Computed values

DFT (PBEsol) predicts that the (0001) 4H-silver surface (11.7 Å thick film) has a mean distance to the nearest neighbour of 2.851 Å, a distance between the film's outermost nuclei of 9.276 Å and a shortest distance between two atoms of 2.850 Å.
DFT (r2SCAN) gives the (100) orthorhombic TiW surface in Cmmm, no. 65 (7.9 Å thick film) a mean distance to the nearest neighbour of 2.644 Å, a distance between the film's outermost nuclei of 6.226 Å and a shortest distance between two atoms of 2.587 Å.
DFT (PBE) gives the (001) surface of Ni2Cu2Al3 in C2/m (17.6 Å film) a mean distance to the nearest neighbour of 2.466 Å, a distance between the film's outermost nuclei of 16.10 Å and a shortest distance between two atoms of 2.318 Å.
DFT (PBEsol) predicts that the (11-20) surface of delafossite AgInO2 in R-3m (9.9 Å film) has a mean distance to the nearest neighbour of 2.067 Å, a distance between the film's outermost nuclei of 8.259 Å and a shortest distance between two atoms of 2.027 Å.
DFT (PBEsol) gives the (110) chalcopyrite magnesium silicon arsenide surface (10.5 Å thick film) a mean distance to the nearest neighbour of 2.392 Å, a distance between the film's outermost nuclei of 9.350 Å and a shortest distance between two atoms of 2.241 Å.
DFT (PBEsol) predicts that the (010) monoclinic ZnSiS₃ surface in Cc, no. 9 (11.1 Å thick film) has a mean distance to the nearest neighbour of 2.117 Å, a distance between the film's outermost nuclei of 9.672 Å and a shortest distance between two atoms of 2.025 Å.
DFT (PBEsol) gives the (010) orthorhombic Al₃P₂As surface in Imm2, no. 44 (11.7 Å thick film) a mean distance to the nearest neighbour of 2.360 Å, a distance between the film's outermost nuclei of 10.18 Å and a shortest distance between two atoms of 2.330 Å.
rVV10 predicts that a freestanding sheet of CdCl2-type cobalt chloride (4 layers thick) has a mean distance to the nearest neighbour of 2.455 Å, a height between the outermost atoms of 19.77 Å and a mean spacing of the layers of 5.696 Å.
DFT (PBEsol) predicts that the (100) orthorhombic HfTiN surface in Cmmm, no. 65 (10.4 Å thick film) has a mean distance to the nearest neighbour of 2.106 Å, a distance between the film's outermost nuclei of 9.447 Å and a shortest distance between two atoms of 2.002 Å.
DFT (PBEsol) predicts that the (112̄0) rhombohedral copper aluminum ditelluride surface in R3̄m, no. 166 (5.9 Å thick film) has a mean distance to the nearest neighbour of 2.691 Å, a distance between the film's outermost nuclei of 3.909 Å and a shortest distance between two atoms of 2.608 Å.
DFT (PBEsol) gives the (101) tetragonal AuTl₂ surface in I4/mcm, no. 140 (11.1 Å thick film) a mean distance to the nearest neighbour of 2.897 Å, a distance between the film's outermost nuclei of 9.835 Å and a shortest distance between two atoms of 2.792 Å.
PBE+D3(BJ) predicts that a freestanding sheet of monoclinic ordered WS₁.₅Se₀.₅ in Cm, no. 8 (2 layers thick) has a mean distance to the nearest neighbour of 2.428 Å, a height between the outermost atoms of 9.500 Å and a mean spacing of the layers of 6.191 Å.
DFT (PBE) predicts that the (010) monoclinic ordered Sb₂Se₀.₅Te₂.₅ surface in C2/m, no. 12 (6.3 Å thick film) has a mean distance to the nearest neighbour of 2.841 Å, a distance between the film's outermost nuclei of 4.340 Å and a shortest distance between two atoms of 2.721 Å.
DFT (PBEsol) gives the (001) pyrite-type iridium disulfide surface (5.7 Å thick film) a mean distance to the nearest neighbour of 2.294 Å, a distance between the film's outermost nuclei of 4.131 Å and a shortest distance between two atoms of 2.283 Å.
DFT (PBE) predicts that a thin (110)-oriented layer of zinc telluride (approximately 9 Å thick, with S on the outermost Te sites) has a mean distance to the nearest neighbour of 2.427 Å, a height between the outermost atoms of 6.049 Å and a distance from a replaced site to the nearest atom of the rest of the film of 2.325 Å.
PBE+D3(BJ) predicts that a sheet of BiSbTe3 in R3m (2 layers) has a mean distance to the nearest neighbour of 3.051 Å, a height between the outermost atoms of 17.52 Å and a mean spacing of the layers of 10.07 Å.
rev-vdW-DF2 gives a freestanding sheet of rhombohedral calcium chloride in R3̄m, no. 166 (2 layers thick) a mean distance to the nearest neighbour of 2.743 Å, a height between the outermost atoms of 8.546 Å and a mean spacing of the layers of 5.730 Å.
DFT (PBEsol) predicts that the (010) monoclinic Pb₃Se₂Te surface in P2₁/m, no. 11 (8.8 Å thick film) has a mean distance to the nearest neighbour of 2.887 Å, a distance between the film's outermost nuclei of 6.980 Å and a shortest distance between two atoms of 2.847 Å.
r2SCAN+D3(BJ) gives a freestanding sheet of monoclinic Zr₂TiSe₆ in C2/m, no. 12 (layer number N = 1) a mean distance to the nearest neighbour of 2.619 Å, a height between the outermost atoms of 3.197 Å, a lattice constant a of 3.719 Å and a lattice constant b of 19.31 Å.
DFT (PBE) predicts that a thin (100)-oriented layer of In₆Al (approximately 12 Å thick, with Cd on the outermost In sites) has a mean distance to the nearest neighbour of 3.083 Å, a height between the outermost atoms of 9.467 Å and a distance from a replaced site to the nearest atom of the rest of the film of 2.939 Å.
DFT (PBEsol) predicts that the (100) monoclinic Ta₅Nb surface in P2/m, no. 10 (8.5 Å thick film) has a mean distance to the nearest neighbour of 2.694 Å, a distance between the film's outermost nuclei of 6.962 Å and a shortest distance between two atoms of 2.607 Å.
DFT (PBEsol) predicts that the (010) orthorhombic tin monosulfide surface in Pnma, no. 62 (4.0 Å thick film) has a mean distance to the nearest neighbour of 2.551 Å, a distance between the film's outermost nuclei of 1.945 Å and a shortest distance between two atoms of 2.551 Å.
DFT (PBE) gives a thin (112̄0)-oriented layer of CoPt (approx. thickness: 8 Å, orientation: {110} (parent cubic basis), substitution: Fe for outermost Co) a mean distance to the nearest neighbour of 2.573 Å, a height between the outermost atoms of 6.716 Å and a distance from a replaced site to the nearest atom of the rest of the film of 2.493 Å.
DFT (PBEsol) predicts that the (010) orthorhombic PdNiGe₂ surface in Pmc2₁, no. 26 (12.0 Å thick film) has a mean distance to the nearest neighbour of 2.397 Å, a distance between the film's outermost nuclei of 10.75 Å and a shortest distance between two atoms of 2.343 Å.